Simulation summary

transition-state theory on rev-vdW-DF2//r2SCAN+rVV10 predicts that the reaction [C4H10O3P]* + Ru(PhEt)(Et-chd) → [C4H10O3P]Ru(PhEt)* + Et-chd (Ru(PhEt)(Et-chd) = (1-ethyl-1,4-cyclohexadiene)(ethylbenzene)ruthenium) at a full inhibitor layer of butylphosphonic acid (bound by BuPO3H2 + OH* → PC4H10O3* + H2O; 0.7 per nm²) on SiOCH model surface of methylated a-SiO$_2$ (2.8 Si-CH$_3$/nm², 1.4 OH/nm²) (supercell area 1.45 nm², p$_{gas}$ = 10 Pa) (remark: not checked against measurements; from a constrained structure, not a true saddle; one patch of a glass that a learned potential made; the constraint may raise the top; the products lie above the transition state; the slab may have a lower form; with estimated vibrations) has a log10 of the rate constant of the reaction from the adsorbed state in s⁻¹ (250 °C) of -15.3.